- ordered In$_{0.75}$Al$_{0.25}$N (Cm, #8), under biaxial strain of +1.5% in the (001) plane: DFT (PBEsol) electron effective mass 0.06 electron masses
- Sc2AlN3 (C2/m): GLLB-SC electron effective mass 0.37 electron masses
- Ge$_5$Si (Imm2, #44), under biaxial strain of -0.75% in the (001) plane: DFT-LDA electron effective mass 0.25 electron masses
- PbTiO$_2$S (P4/mmm, #123): GLLB-SC (remark: doubtful) electron effective mass 0.74 electron masses